Calculated properties

amorphous In-Zn oxide (In:Zn = 5:1), In atom (bonded to 5 O; 3.41 Å from the defect) at interstitial H (charge -1; as a hydroxyl; nearest metals Zn at 2.2 Å, In at 2.3 Å, In at 2.6 Å, In at 2.8 Å and In at 3.4 Å) by HSE06 on r²SCAN geometries (remark: such values missed their lab check, which had only other elements; a learned potential made the glass; it may ionize in a larger cell; metals trap two of the electrons, and in HSE06 such forms are almost never as stable as charge +1) => quadrupole coupling C_Q of ¹¹⁵In -68 MHz
indium zinc oxide (amorphous, 2 In per 1 Zn), In atom (bonded to 6 O at 2.08 to 2.41 Å), undefected host, quenched structure no. 4 by HSE06 on r²SCAN geometries (remark: such values missed their lab check, which had only other elements; a learned potential made the glass) => quadrupole coupling C_Q of ¹¹⁵In 250 MHz